At the r²SCAN level, N segregated to the Σ11 (113)[1-10] symmetric tilt GB in face-centred cubic Rh (interstitial site, solute coverage 8.35 atoms/nm²) shows a shortest N-Rh distance of 1.86 Å, a Bader charge of the N solute of -0.86 e and an expansion normal to the boundary, relative to the clean one of 0.51 Å.